Computed values

At the r2SCAN+rVV10 level, Ga₂TeSe in No. 187 shows a hole conductivity effective mass (directional harmonic mean) of 0.160 mₑ. According to DFT-PBE, Ca₂F₃Cl in No. 160 (at a pressure of 4 GPa) (remark: doubtful) has a hole conductivity effective mass (directional harmonic mean) of 1.963 mₑ. At the WC level, KNaH2Te2 in Pm shows a hole conductivity effective mass (directional harmonic mean) of 0.507 mₑ. At the DFT-PBEsol level, RbLiTa₂O₆ in No. 155 shows a hole conductivity effective mass (directional harmonic mean) of 1.884 mₑ.